HSE06 ΔSCF on r2SCAN+rVV10 geometries predicts that a C atom (bonded to 3 H and N; one of 8 alike) of intact adsorbed Zr(NMe2)4 on amorphous SiO2 with 4.1 OH per nm² (coverage 0.69 per nm²) (remark: not checked against measurements; one small patch, and a learned potential made the glass; the surface is metastable, as it has a lower form; at best metastable, as a reacted form is lower) has a C 1s XPS binding-energy shift referenced to the 8-atom mean for C bonded to 3 H and N in gaseous Zr[N(CH3)2]4 of -0.15 eV.
r2SCAN + one-dimensional multiphonon theory with HSE06 coupling gives N on O's site in cubic Y2O3 in Ia-3 (net spin 1 μB at charge 0 and 0 μB at charge -1) (remark: such values missed their lab check badly, and real capture can be far faster) a σn (direct multiphonon, 300 K, q = 0) of 2e-24 cm².
DFT (r2SCAN) gives Y at the Hf position adjacent to W at the Hf position (Y_Hf–W_Hf) in ordered Hf0.5Zr0.5O2 in Pc (ordered phase of the alloy, minimum-energy defect configuration at each q) (remark: its two charges lie on unlike sites or axes; not checked against measurements) an acceptor ionization energy (-/0) of 2.99 eV, a pressure coefficient of the energy separation from the VBM up to the (0/-1) level of 13 meV/GPa and a linear pressure coefficient of E_CBM − ε(0/-1) of 0 meV/GPa.
DFT (PBEsol) predicts that (Na, F) co-substituted perovskite BaTiO3 (1 Na on Ba sites and 1 F on O sites per 8 formula units) (most favorable arrangement found, cell and ions relaxed, space group P1, pseudo-cubic axes with a ≤ b ≤ c, monodomain fixed-strain response at 0 K) (remark: the same calculation in r2SCAN+rVV10 missed its lab check; functionals give different space groups; seems to include a switch that may be irreversible; the cell is polar, so this may be a frozen ferroelectric's response) has an a-axis large-signal dielectric constant κ for a ±1 MV/cm field swing of 214, a field-induced polarization along a at 1 MV/cm (stiffer sense) of 18.42 μC/cm², an energy storage density (ESD) at 1 MV/cm in the stiffer of the ±a directions of 4.97 J/cm³, an induced dipole moment per unit volume along a at 1 MV/cm (softer bias polarity) of 19.35 μC/cm² and an energy stored per unit volume at 1 MV/cm along a, in the more easily polarised sense of 4.58 J/cm³.
PBEsol (partly with r2SCAN force constants) + T-matrix and Boltzmann transport gives Mo on Al's site in wurtzite AlN in P63mc (charge -1, 4 unpaired electrons, no free-carrier scattering, 1e20 defects/cm³, averaged over directions) (remark: the same calculation in r2SCAN missed its lab check on dopants that give free carriers; the defect's scattering is probably a little low; leaves out scattering by the defect's spin or reorientation; rough, as an atom is too loosely held to be harmonic; rough, as its distortion may be an artifact of one k-point) a LTC at room temperature with the defect modelled solely by changes in interatomic force constants of 113 W/(m K).
DFT (r2SCAN) gives an In atom (bonded to 6 O; 3.11 Å from the defect) at interstitial H (charge -1; as a hydroxyl; nearest metals Ga at 2.5 Å, In at 2.6 Å, In at 2.6 Å, Ga at 2.6 Å and In at 3.1 Å) in amorphous mixed oxide of indium, gallium and zinc in the atomic proportions 3:1:1 (remark: not checked against measurements; a learned potential made the glass; metals trap two of the electrons, and in HSE06 such forms are almost never as stable as charge +1; without the cell's charged background, about 0.2 eV higher per unit of positive charge; with the core hole its sign may differ) an In 1s BE shift (initial state only) vs. mean In BE of the defect-free film of 0.14 eV and a defect-induced initial-state shift in the In 1s binding energy of the same atom of 0.34 eV.
r2SCAN+rVV10 predicts that the reaction Sr-O + HCl → Sr-Cl + H-O of one molecule with one Sr-O bond in SrTiO3 glass (at one 2.48 Å bond picked for a low transition state, with the attacked Sr bonded to 7 O, and the leaving O to 1 Ti and 3 Sr at angles of 96°, 98° and 156° to the bond, in the product) (remark: a learned potential made the glass; other bonds change too; the molecule falls apart with no barrier; the attacked bond doesn't fully break) has a q_Bader(attacked Sr) of 1.65 e, a QTAIM charge of the leaving O atom of -1.38 e, a Bader effective charge of the Cl atom originating from the molecule of -0.81 e and a Bader charge q(H) of the transferred atom of 0.62 e.
a mean-field microkinetic model on r2SCAN+rVV10//rev-vdW-DF2 (worse than guessing on published processes) predicts that thermal ALD of ZrSi2 on Si-terminated ZrSi2(021) (axes c < a < b) from ZrF4, then SiH4, then H2 (doses: 10 Pa for 2 s then 100 Pa for 10 s then 100 Pa for 10 s, with 5 s purges) (remark: this model missed its lab check; some by-products' volatility is assumed; no growth of ZrSi2; that may be false, as this functional puts deposition too far uphill) has a net growth per cycle (GPC) of Si at 200 °C of 0.00 atoms/nm², a net growth per cycle (GPC) of Zr at 200 °C of 0.00 atoms/nm², a net growth per cycle (GPC) of Si at 300 °C of 0.078 atoms/nm² and a net growth per cycle (GPC) of Zr at 300 °C of 0.039 atoms/nm².
HSE06 on r2SCAN geometries gives P on C's site at the C core of the 30° Shockley partial in SiC in F-43m (Burgers vector 1/6⟨112⟩, line along ⟨110⟩, glide plane (111), core structure: glide set, with its core atoms paired along the line, one defect per 12.3 Å of line) (remark: the same calculation in r2SCAN missed its lab check in Si) a binding energy to the dislocation in charge state +1 (positive = attractive) of 1.24 eV.
r2SCAN molecular dynamics predicts that the recoil ejection of N from the surface of free monolayer of h-BN (kick 25° from the outward normal at a random open azimuth to the outermost N, which has 3 N-B bonds to the surface, 4.06 nm² cell at 0 K, single trajectory after a 20.71 eV recoil) has a N height change z(39.62 fs) − z(0) of 3.58 Å and a N height change z(49.08 fs) − z(0) of 4.03 Å.
DFT (r2SCAN) predicts that amorphous SiOCN with 11% H and one added Ni atom (0 charge state, average over supercells) (remark: not checked against measurements; the glass is a bond-switching model; a lower path may be missing) has a barrier to diffuse 10 Å from its lowest-energy site of 2.51 eV.
rev-vdW-DF2 predicts that a bilayer of MoSiGeN4 (N-Ge-N-Mo-N-Si-N from the bottom) on WSi2N4 in AbBcBbA BcCaCcB stacking (sites lettered from the bottom, anions in capitals, strained to a common lattice) (remark: not checked against measurements) has a valence band edge referenced to the upper vacuum level of -4.579 eV and a CBM energy referenced to the top-surface vacuum level of -3.953 eV.